Simulation summary

AgBi3O6 [No. 14] by DFT-r2SCAN => formation energy per atom -1.0 eV per atom
CdF5Lu [No. 14] by PBE0 => formation energy per atom -3.4 eV per atom
N4Sc2Te [No. 227] by DFT-r2SCAN => formation energy per atom -0.7 eV per atom
Cu2Se2SnTe2Zn [No. 5] by r²SCAN+rVV10 => formation energy per atom -0.3 eV per atom
B4BaIr4 [No. 86] by DFT-r2SCAN => formation energy per atom -0.4 eV per atom
AsTe2Zr2 [No. 166] by r²SCAN+D4 => formation energy per atom -1.2 eV per atom
Bi2PbSe4 [No. 166] by HSE06+D3 => formation energy per atom -0.5 eV per atom
AlSiTa [No. 43] by DFT-r2SCAN => formation energy per atom -0.4 eV per atom